HSE06-D3(BJ) predicts that the band of the Si-O stretch of OH bonded to Si (mixed with the motion of the slab's own bonds; 3 modes per cell) at the reacting site after the step O-H* + SiMe3(NMe2) → O-SiMe3* + HNMe2 on SiO2(101) (α-cristobalite, 4.9 single silanols/nm²) (1.6 nm² per periodic cell) (remark: not checked against measurements; the product may have lower forms) has an infrared intensity (per cell, field normal to the surface) of 67 km/mol.

r2SCAN+rVV10 on r2SCAN geometries predicts that the recoil ejection of Ga from the surface of pristine amorphous InGaZnO4 surface (T = 0 K, cell area A = 1.16 nm², outward recoil ⊥ surface, Ga bound to 4 substrate O atoms, height −1.28 Å relative to the topmost atom) (remark: not checked against measurements; a learned potential made the glass) has a frozen-atom removal energy (to take neutral Ga far away with every atom frozen) of 12.16 eV.

r2SCAN ΔSCF on r2SCAN+rVV10 geometries gives a surface F atom (bonded to Ti, and to Mo of the adsorbate; level with the adsorbate-free surface's top heavy atom) beside reacted MoO2Cl2 (turned into Cl2FMoO2 (with F from the slab, on F and Ti)) on fluorine-terminated anatase TiO2(101) (5.2 terminal F/nm², 5.2 bridging F/nm²) (adsorbate coverage of 0.86 per nm²) (remark: its lab check passed, but had no case like this; other products may be lower) a core-level F 1s binding energy (from the vacuum level of the adsorbate-free surface, calibrated to one measured line) of 691.42 eV.

r2SCAN + T-matrix and Boltzmann transport predicts that Co on Zn's site in wurtzite ZnO (space group P63mc) (neutral, 3 unpaired electrons, 1e20 defects/cm³) (remark: this method missed its lab check; leaves out scattering by the defect's spin or reorientation; the change in the bonds probably reaches beyond the atoms calculated; the longest shear waves are probably too slow) has a mean phonon-defect scattering rate (0.5 THz) of 0.0015 ns⁻¹ and a mean phonon-defect scattering rate (1 THz) of 0.019 ns⁻¹.